Task: estimate the r²SCAN result for Cu2InAlO4 (space group C2/m) (+0.5% biaxial strain in the (001) plane).
Answer: electron band mass 0.53 m₀

Task: estimate the GFN1-xTB (tight binding) result for HfSi$_{3}$C$_{4}$ (space group No. 156).
Answer: electron band mass 3.69 m₀

Q: What does GGA-PBEsol give for Y2InGaO6 (space group P-6m2)?
A: The electron band mass is 0.37 m₀.

Q: What does SCAN give for Sn$_{3}$HfO$_{8}$ (space group No. 3) (on the lattice of HfTi3O8)?
A: The electron band mass is 0.33 m₀.